DFT results

Compound  Space group  Functional  Magnetic moment [μ_B/atom]
KBa2Se2Cl  P3m1  vdW-DF-cx  0.0
NaNb2S4  P2/m  LDA  0.0
LuSbO3  P4/nmm  r2SCAN+rVV10  0.0
BiScKr2F6  Fm-3m  r²SCAN  0.0